First-principles data

the gas-phase insertion MoH2(EtCp)2 + SiF2 → MoH(SiHF2)(EtCp)2 was studied in transition-state theory with Eckart tunneling on ωB97M-V//ωB97X-D3(BJ) (remark: this method missed its lab check on rates; part of the path wasn't followed, so the barrier may be higher; may be far slower at low pressure), where its log10(k∞/cm³ molecule⁻¹ s⁻¹) at 100 °C equals -20.3, its log10(k∞/cm³ molecule⁻¹ s⁻¹) at 200 °C equals -19.2, its log10(k∞/cm³ molecule⁻¹ s⁻¹) at 300 °C equals -18.4 and its log10(k∞/cm³ molecule⁻¹ s⁻¹) at 400 °C equals -17.9.
the gas-phase protolysis ReF6 + (CH3)2NNH2 → Re(CH3N(CH3)NH)F5 + HF was studied in transition-state theory with Eckart tunneling on PW6B95-D3(BJ)//ωB97X-D3(BJ) (remark: the same calculation in ωB97M-V missed its lab check on rates; overstated, as the saddle lies below the reactants; strong spin-orbit coupling is left out), where its log10(k∞/cm³ molecule⁻¹ s⁻¹) at 100 °C equals -12.8, its log10(k∞/cm³ molecule⁻¹ s⁻¹) at 200 °C equals -13.5, its log10(k∞/cm³ molecule⁻¹ s⁻¹) at 300 °C equals -13.9 and its log10(k∞/cm³ molecule⁻¹ s⁻¹) at 400 °C equals -14.2.
the gas-phase reaction Sn(CH3O)(CH3)3 + CH3OH → Sn(CH3O)2(CH3)2 + CH4 was studied in transition-state theory with Eckart tunneling on PW6B95-D3(BJ)//ωB97X-D3(BJ) (remark: the same calculation in ωB97M-V missed its lab check on rates), where its log10(k∞/cm³ molecule⁻¹ s⁻¹) at 100 °C equals -30.7, its log10(k∞/cm³ molecule⁻¹ s⁻¹) at 200 °C equals -27.3, its log10(k∞/cm³ molecule⁻¹ s⁻¹) at 300 °C equals -25.1 and its log10(k∞/cm³ molecule⁻¹ s⁻¹) at 400 °C equals -23.5.
the gas-phase protolysis ScCp3 + N2H4 → Sc(NH2NH)Cp2 + CpH was studied in transition-state theory with Eckart tunneling on PW6B95-D3(BJ)//ωB97X-D3(BJ) (remark: the same calculation in ωB97M-V missed its lab check on rates), where its log10(k∞/cm³ molecule⁻¹ s⁻¹) at 100 °C equals -16.4, its log10(k∞/cm³ molecule⁻¹ s⁻¹) at 200 °C equals -16.1, its log10(k∞/cm³ molecule⁻¹ s⁻¹) at 300 °C equals -15.9 and its log10(k∞/cm³ molecule⁻¹ s⁻¹) at 400 °C equals -15.7.
the gas-phase protolysis WO(CH3O)F3 + CH3OH → WO(CH3O)2F2 + HF was studied in transition-state theory with Eckart tunneling on ωB97M-V//ωB97X-D3(BJ) (remark: this method missed its lab check on rates; overstated, as the saddle lies below the reactants), where its log10(k∞/cm³ molecule⁻¹ s⁻¹) at 100 °C equals -14.3, its log10(k∞/cm³ molecule⁻¹ s⁻¹) at 200 °C equals -14.5, its log10(k∞/cm³ molecule⁻¹ s⁻¹) at 300 °C equals -14.5 and its log10(k∞/cm³ molecule⁻¹ s⁻¹) at 400 °C equals -14.6.
the gas-phase reaction TaI5 + CH3CH2OH → Ta(CH3CH2O)I4 + HI was studied in transition-state theory with Eckart tunneling on r²SCAN-D4//ωB97X-D3(BJ) (remark: the same calculation in ωB97M-V missed its lab check on rates), where its log10(k∞/cm³ molecule⁻¹ s⁻¹) at 100 °C equals -12.9, its log10(k∞/cm³ molecule⁻¹ s⁻¹) at 200 °C equals -13.3, its log10(k∞/cm³ molecule⁻¹ s⁻¹) at 300 °C equals -13.5 and its log10(k∞/cm³ molecule⁻¹ s⁻¹) at 400 °C equals -13.7.
the vapor-phase conversion of Pt(CH2CHCH2)2 into PtH(CH2CHCH2)2(OH) via H2O oxidative addition was studied in transition-state theory with Eckart tunneling on PW6B95-D3(BJ)//ωB97X-D3(BJ) (remark: the same calculation in ωB97M-V missed its lab check on rates; part of the path wasn't followed, so the barrier may be higher; may be far slower at low pressure), where its log10(k∞/cm³ molecule⁻¹ s⁻¹) at 100 °C equals -40.7, its log10(k∞/cm³ molecule⁻¹ s⁻¹) at 200 °C equals -34.8, its log10(k∞/cm³ molecule⁻¹ s⁻¹) at 300 °C equals -30.8 and its log10(k∞/cm³ molecule⁻¹ s⁻¹) at 400 °C equals -28.1.
the gas-phase abstraction Ni(Me-amd)2 + H → Ni(CH3NC(CH3)NCH2)(Me-amd) + H2 (Me-amd: N,N'-dimethylacetamidinate) was studied in transition-state theory with Eckart tunneling on ωB97M-V//ωB97X-D3(BJ) (remark: not checked against measurements; spin-contaminated), where its log10(k∞/cm³ molecule⁻¹ s⁻¹) at 100 °C equals -11.5, its log10(k∞/cm³ molecule⁻¹ s⁻¹) at 200 °C equals -11.4, its log10(k∞/cm³ molecule⁻¹ s⁻¹) at 300 °C equals -11.3 and its log10(k∞/cm³ molecule⁻¹ s⁻¹) at 400 °C equals -11.2.
the homogeneous gas reaction in which CoCl2 and SiH(CH3)3 swap ligands to yield CoHCl and SiCl(CH3)3 was studied in transition-state theory with Eckart tunneling on PBE0-D3(BJ)//ωB97X-D3(BJ) (remark: not checked against measurements), where its log10(k∞/cm³ molecule⁻¹ s⁻¹) at 100 °C equals -19.2, its log10(k∞/cm³ molecule⁻¹ s⁻¹) at 200 °C equals -18.0, its log10(k∞/cm³ molecule⁻¹ s⁻¹) at 300 °C equals -17.2 and its log10(k∞/cm³ molecule⁻¹ s⁻¹) at 400 °C equals -16.7.
Within transition-state theory with Eckart tunneling on PW6B95-D3(BJ)//ωB97X-D3(BJ), the homogeneous gas reaction in which SiF4 and SiCl4 swap ligands to yield SiClF3 and SiCl3F (remark: not checked against measurements) is found to have a log10(k∞/cm³ molecule⁻¹ s⁻¹) at 100 °C of -37.6, a log10(k∞/cm³ molecule⁻¹ s⁻¹) at 200 °C of -32.6, a log10(k∞/cm³ molecule⁻¹ s⁻¹) at 300 °C of -29.3 and a log10(k∞/cm³ molecule⁻¹ s⁻¹) at 400 °C of -27.0.
the gas-phase protolysis Si(CH3)3(N(CH3)2) + PH3 → CH3Si(CH3)2PH2 + HN(CH3)2 was studied in transition-state theory with Eckart tunneling on ωB97M-V//ωB97X-D3(BJ) (remark: this method missed its lab check on rates), where its log10(k∞/cm³ molecule⁻¹ s⁻¹) at 100 °C equals -34.8, its log10(k∞/cm³ molecule⁻¹ s⁻¹) at 200 °C equals -30.4, its log10(k∞/cm³ molecule⁻¹ s⁻¹) at 300 °C equals -27.5 and its log10(k∞/cm³ molecule⁻¹ s⁻¹) at 400 °C equals -25.5.
Within transition-state theory with Eckart tunneling on ωB97M-V//ωB97X-D3(BJ), the gas-phase reaction Ru(cyclo[CHCHCHCHN])(EtCp) + SiH(OSiH3)3 → RuH(cyclo[CHCHCHCHN]) + Si(OSiH3)3(cyclo[C(CH2CH3)CHCHCHCH]) (second reactant: a molecular model of a hydride; surface modeled: silica) (remark: not checked against measurements; in ωB97M-V at 300 °C it's limited by the products' separation, so only an upper bound) is found to have a log10(k∞/cm³ molecule⁻¹ s⁻¹) at 100 °C of -55.3, a log10(k∞/cm³ molecule⁻¹ s⁻¹) at 200 °C of -45.4, a log10(k∞/cm³ molecule⁻¹ s⁻¹) at 300 °C of -39.0 and a log10(k∞/cm³ molecule⁻¹ s⁻¹) at 400 °C of -34.6.
Within transition-state theory with Eckart tunneling on PBE0-D3(BJ)//ωB97X-D3(BJ), the gas-phase oxygen transfer Ir(hfac)(CO) + N2O → IrO(hfac)(CO) + N2 (hfac: hexafluoroacetylacetonate) (remark: the same calculation in ωB97M-V missed its lab check on rates; needs a change of spin, so may be far slower; overstated, as the saddle lies below the reactants; strong spin-orbit coupling is left out; a far lower saddle may exist) is found to have a singlet-channel log₁₀[k∞(100 °C)/(cm³ molecule⁻¹ s⁻¹)] of -14.2, a singlet-channel log₁₀[k∞(200 °C)/(cm³ molecule⁻¹ s⁻¹)] of -14.0, a singlet-channel log₁₀[k∞(300 °C)/(cm³ molecule⁻¹ s⁻¹)] of -13.8 and a singlet-channel log₁₀[k∞(400 °C)/(cm³ molecule⁻¹ s⁻¹)] of -13.7.
the gas-phase reaction ZrCl3I + HI → ZrCl2I2 + HCl was studied in transition-state theory with Eckart tunneling on r²SCAN-D4//ωB97X-D3(BJ) (remark: the same calculation in ωB97M-V missed its lab check on rates), where its log10(k∞/cm³ molecule⁻¹ s⁻¹) at 100 °C equals -16.6, its log10(k∞/cm³ molecule⁻¹ s⁻¹) at 200 °C equals -15.8, its log10(k∞/cm³ molecule⁻¹ s⁻¹) at 300 °C equals -15.3 and its log10(k∞/cm³ molecule⁻¹ s⁻¹) at 400 °C equals -14.9.
Within transition-state theory with Eckart tunneling on r²SCAN-D4//ωB97X-D3(BJ), the gas-phase reaction HfI4 + Si(OH)(CH3)(OSiH3)2 → Hf(OSi(CH3)(OSiH3)2)I3 + HI (second reactant: a molecular model of a silanol beside a methyl; surface modeled: a low-k organosilicate) (remark: not checked against measurements; another of the model's groups binds in the highest saddle, which may lie too low; overstated, as the saddle lies below the reactants) is found to have a log10(k∞/cm³ molecule⁻¹ s⁻¹) at 100 °C of -15.6, a log10(k∞/cm³ molecule⁻¹ s⁻¹) at 200 °C of -15.9, a log10(k∞/cm³ molecule⁻¹ s⁻¹) at 300 °C of -16.1 and a log10(k∞/cm³ molecule⁻¹ s⁻¹) at 400 °C of -16.1.
the gas-phase reaction Hf(CH3O)4 + CH3SH → Hf(CH3O)3(CH3S) + CH3OH was studied in transition-state theory with Eckart tunneling on ωB97M-V//ωB97X-D3(BJ) (remark: this method missed its lab check on rates), where its log10(k∞/cm³ molecule⁻¹ s⁻¹) at 100 °C equals -17.1, its log10(k∞/cm³ molecule⁻¹ s⁻¹) at 200 °C equals -16.4, its log10(k∞/cm³ molecule⁻¹ s⁻¹) at 300 °C equals -15.9 and its log10(k∞/cm³ molecule⁻¹ s⁻¹) at 400 °C equals -15.6.
the gas-phase reaction Ga(CH3)2(NH2) + NH3 → Ga(CH3)(NH2)2 + CH4 was studied in transition-state theory with Eckart tunneling on CCSD(T)//ωB97X-D3(BJ) (remark: the same calculation in ωB97M-V missed its lab check on rates; its basis overbinds saddles with such heavy atoms, so the barrier is probably too low), where its log10(k∞/cm³ molecule⁻¹ s⁻¹) at 100 °C equals -26.0, its log10(k∞/cm³ molecule⁻¹ s⁻¹) at 200 °C equals -23.5, its log10(k∞/cm³ molecule⁻¹ s⁻¹) at 300 °C equals -21.6 and its log10(k∞/cm³ molecule⁻¹ s⁻¹) at 400 °C equals -20.3.
the homogeneous gas reaction in which RhCl(CO)2 and SiF4 swap ligands to yield RhF(CO)2 and SiClF3 was studied in transition-state theory with Eckart tunneling on r²SCAN-D4//ωB97X-D3(BJ) (remark: not checked against measurements; in ωB97M-V at 300 °C it's limited by the products' separation, so only an upper bound; overstated, as the saddle lies below the reactants), where its log10(k∞/cm³ molecule⁻¹ s⁻¹) at 100 °C equals -24.8, its log10(k∞/cm³ molecule⁻¹ s⁻¹) at 200 °C equals -21.3, its log10(k∞/cm³ molecule⁻¹ s⁻¹) at 300 °C equals -19.0 and its log10(k∞/cm³ molecule⁻¹ s⁻¹) at 400 °C equals -17.4.
the gas-phase silylation WOF4 + SiH2Cl2 → WO(SiHCl2)F3 + HF was studied in transition-state theory with Eckart tunneling on PBE0-D3(BJ)//ωB97X-D3(BJ) (ωB97X-V for some structures) (remark: not checked against measurements), where its log10(k∞/cm³ molecule⁻¹ s⁻¹) at 100 °C equals -40.2, its log10(k∞/cm³ molecule⁻¹ s⁻¹) at 200 °C equals -34.7, its log10(k∞/cm³ molecule⁻¹ s⁻¹) at 300 °C equals -31.1 and its log10(k∞/cm³ molecule⁻¹ s⁻¹) at 400 °C equals -28.6.
Within transition-state theory with Eckart tunneling on PBE0-D3(BJ)//ωB97X-D3(BJ), the gas-phase reaction Hf(MeCp)2(CH3)2 + cyclo[NHSiH2NHSiH2] → Hf(NHSiH2NHSiH2(cyclo[C(CH3)CHCHCHCH]))(MeCp)(CH3)2 (second reactant: a molecular model of a silazane ring of two Si; surface modeled: silicon nitride) (remark: not checked against measurements; a structure keeps a stray imaginary mode; a lower saddle may exist) is found to have a log10(k∞/cm³ molecule⁻¹ s⁻¹) at 100 °C of -33.5, a log10(k∞/cm³ molecule⁻¹ s⁻¹) at 200 °C of -29.9, a log10(k∞/cm³ molecule⁻¹ s⁻¹) at 300 °C of -27.5 and a log10(k∞/cm³ molecule⁻¹ s⁻¹) at 400 °C of -25.8.
Within transition-state theory with Eckart tunneling on r²SCAN-D4//ωB97X-D3(BJ), the homogeneous gas reaction in which B(CH2CH3)(CH3)2 and Zn(C2H5)2 swap ligands to yield B(CH2CH3)2(CH3) and Zn(C2H5)(CH3) (remark: not checked against measurements) is found to have a log10(k∞/cm³ molecule⁻¹ s⁻¹) at 100 °C of -18.6, a log10(k∞/cm³ molecule⁻¹ s⁻¹) at 200 °C of -18.2, a log10(k∞/cm³ molecule⁻¹ s⁻¹) at 300 °C of -17.9 and a log10(k∞/cm³ molecule⁻¹ s⁻¹) at 400 °C of -17.6.
the gas-phase reaction HfCpCl3 + SiCl(OSiH3)3 → HfCl4 + Si(OSiH3)3(cyclo[CHCHCHCHCH]) (second reactant: a molecular model of a chloride; surface modeled: silica) was studied in transition-state theory with Eckart tunneling on PBE0-D3(BJ)//ωB97X-D3(BJ) (remark: not checked against measurements), where its log10(k∞/cm³ molecule⁻¹ s⁻¹) at 100 °C equals -46.0, its log10(k∞/cm³ molecule⁻¹ s⁻¹) at 200 °C equals -40.0, its log10(k∞/cm³ molecule⁻¹ s⁻¹) at 300 °C equals -36.1 and its log10(k∞/cm³ molecule⁻¹ s⁻¹) at 400 °C equals -33.3.
Within transition-state theory with Eckart tunneling on ωB97M-V//ωB97X-D3(BJ) (ωB97X-V for some structures), the gas-phase oxygen transfer Ru(cymene) + N2O → RuO(cymene) + N2 (cymene: p-cymene) (remark: this method missed its lab check on rates; needs a change of spin, so may be far slower; overstated, as the saddle lies below the reactants; a far lower saddle may exist) is found to have a log10 of the high-pressure-limit rate constant (cm³ molecule⁻¹ s⁻¹) for the triplet pathway at 100 °C of -12.7, a log10 of the high-pressure-limit rate constant (cm³ molecule⁻¹ s⁻¹) for the triplet pathway at 200 °C of -13.1, a log10 of the high-pressure-limit rate constant (cm³ molecule⁻¹ s⁻¹) for the triplet pathway at 300 °C of -13.3 and a log10 of the high-pressure-limit rate constant (cm³ molecule⁻¹ s⁻¹) for the triplet pathway at 400 °C of -13.5.
the gas-phase reaction MoCl4 + H2O2 → Mo(OOH)Cl3 + HCl was studied in transition-state theory with Eckart tunneling on r²SCAN-D4//ωB97X-D3(BJ) (remark: the same calculation in ωB97M-V missed its lab check on rates), where its log10(k∞/cm³ molecule⁻¹ s⁻¹) at 100 °C equals -13.1, its log10(k∞/cm³ molecule⁻¹ s⁻¹) at 200 °C equals -13.2, its log10(k∞/cm³ molecule⁻¹ s⁻¹) at 300 °C equals -13.3 and its log10(k∞/cm³ molecule⁻¹ s⁻¹) at 400 °C equals -13.3.
Within transition-state theory with Eckart tunneling on r²SCAN-D4//ωB97X-D3(BJ), the gas-phase protolysis MoO2(acac)2 + HCl → MoO2(acac)Cl + Hacac (Hacac: acetylacetone (enol), acac: acetylacetonate) (remark: the same calculation in ωB97M-V missed its lab check on rates) is found to have a log10(k∞/cm³ molecule⁻¹ s⁻¹) at 100 °C of -18.5, a log10(k∞/cm³ molecule⁻¹ s⁻¹) at 200 °C of -17.4, a log10(k∞/cm³ molecule⁻¹ s⁻¹) at 300 °C of -16.6 and a log10(k∞/cm³ molecule⁻¹ s⁻¹) at 400 °C of -16.1.
Within transition-state theory with Eckart tunneling on PBE0-D3(BJ)//ωB97X-D3(BJ), the gas-phase oxidative addition Ir(CH2CHCH2)(CO)2 + H2O → IrH(CH2CHCH2)(OH)(CO)2 (remark: the same calculation in ωB97M-V missed its lab check on rates; may be far slower at low pressure) is found to have a log10(k∞/cm³ molecule⁻¹ s⁻¹) at 100 °C of -33.4, a log10(k∞/cm³ molecule⁻¹ s⁻¹) at 200 °C of -29.2, a log10(k∞/cm³ molecule⁻¹ s⁻¹) at 300 °C of -26.5 and a log10(k∞/cm³ molecule⁻¹ s⁻¹) at 400 °C of -24.5.
Within transition-state theory with Eckart tunneling on PBE0-D3(BJ)//ωB97X-D3(BJ), the gas-phase protolysis SiF4 + CH3CH2OH → SiF3OCH2CH3 + HF (remark: the same calculation in ωB97M-V missed its lab check on rates) is found to have a log10(k∞/cm³ molecule⁻¹ s⁻¹) at 100 °C of -23.9, a log10(k∞/cm³ molecule⁻¹ s⁻¹) at 200 °C of -21.9, a log10(k∞/cm³ molecule⁻¹ s⁻¹) at 300 °C of -20.6 and a log10(k∞/cm³ molecule⁻¹ s⁻¹) at 400 °C of -19.6.
Within transition-state theory with Eckart tunneling on PBE0-D3(BJ)//ωB97X-D3(BJ), the protolysis reaction RuCl4(g) + (CH3)3CNH2(g) → Ru((CH3)3CNH)Cl3(g) + HCl(g) (remark: the same calculation in ωB97M-V missed its lab check on rates; a ground state's spin is unsure) is found to have a log10(k∞/cm³ molecule⁻¹ s⁻¹) at 100 °C of -18.6, a log10(k∞/cm³ molecule⁻¹ s⁻¹) at 200 °C of -17.8, a log10(k∞/cm³ molecule⁻¹ s⁻¹) at 300 °C of -17.3 and a log10(k∞/cm³ molecule⁻¹ s⁻¹) at 400 °C of -16.9.
Within transition-state theory with Eckart tunneling on r²SCAN-D4//ωB97X-D3(BJ), the gas-phase protonolysis CpRh(CO)2 + PH3 → Rh(PH2)(CO)2 + CpH (remark: the same calculation in ωB97M-V missed its lab check on rates) is found to have a log10(k∞/cm³ molecule⁻¹ s⁻¹) at 100 °C of -26.8, a log10(k∞/cm³ molecule⁻¹ s⁻¹) at 200 °C of -22.8, a log10(k∞/cm³ molecule⁻¹ s⁻¹) at 300 °C of -20.8 and a log10(k∞/cm³ molecule⁻¹ s⁻¹) at 400 °C of -19.6.
Within transition-state theory with Eckart tunneling on r²SCAN-D4//ωB97X-D3(BJ), the homogeneous gas reaction in which MoF5 and SiH2I2 swap ligands to yield MoF4I and SiH2FI (remark: not checked against measurements) is found to have a log10(k∞/cm³ molecule⁻¹ s⁻¹) at 100 °C of -16.9, a log10(k∞/cm³ molecule⁻¹ s⁻¹) at 200 °C of -16.6, a log10(k∞/cm³ molecule⁻¹ s⁻¹) at 300 °C of -16.4 and a log10(k∞/cm³ molecule⁻¹ s⁻¹) at 400 °C of -16.2.
Within transition-state theory with Eckart tunneling on PW6B95-D3(BJ)//ωB97X-D3(BJ), the gas-phase protolysis TaH3Cp2 + CH3CH2OH → TaH3(CH3CH2O)Cp + CpH (remark: the same calculation in ωB97M-V missed its lab check on rates; part of the path wasn't followed, so the barrier may be higher) is found to have a log10(k∞/cm³ molecule⁻¹ s⁻¹) at 100 °C of -33.7, a log10(k∞/cm³ molecule⁻¹ s⁻¹) at 200 °C of -29.7, a log10(k∞/cm³ molecule⁻¹ s⁻¹) at 300 °C of -27.0 and a log10(k∞/cm³ molecule⁻¹ s⁻¹) at 400 °C of -25.1.
Within transition-state theory with Eckart tunneling on r²SCAN-D4//ωB97X-D3(BJ), the homogeneous gas reaction in which Hf(C2H5)Cl3 and Zn(C2H5)2 swap ligands to yield Hf(C2H5)2Cl2 and Zn(C2H5)Cl (remark: not checked against measurements; a lower saddle may exist; part of the path wasn't followed, so the barrier may be higher; overstated, as the saddle lies below the reactants) is found to have a log10(k∞/cm³ molecule⁻¹ s⁻¹) at 100 °C of -16.7, a log10(k∞/cm³ molecule⁻¹ s⁻¹) at 200 °C of -16.6, a log10(k∞/cm³ molecule⁻¹ s⁻¹) at 300 °C of -16.5 and a log10(k∞/cm³ molecule⁻¹ s⁻¹) at 400 °C of -16.4.